Computed values

formula, case, theory, remark, calculated gap of the thin slab with its surface states (before the step) [eV], "highest occupied level of the slab (before the step, relative to vacuum) [eV]", "lowest unoccupied level of the slab (before the step, relative to vacuum) [eV]", calculated gap of the thin slab with its surface states (at the transition state) [eV], "calculated gap of the thin slab with its surface states (after the step, with any gaseous product gone) [eV]", "highest occupied level of the slab (after the step, with any gaseous product gone, relative to vacuum) [eV]"
amorphous SiO2 surface with 4.1 OH groups per square nanometer, "reaction O-H* + O-B(NMe2)2* → (O)2B(NMe2)* + HNMe2 (later ligand exchange; following O-H* + B(NMe2)3 → O-B(NMe2)2* + HNMe2; the grafted B is bonded to one O of the surface), in-plane supercell area of 1.45 nm²", HSE06-D3(BJ)//r2SCAN+rVV10, one patch of a glass that a learned potential made, 4.48, -5.91, -1.44, 5.14, 5.02, -6.68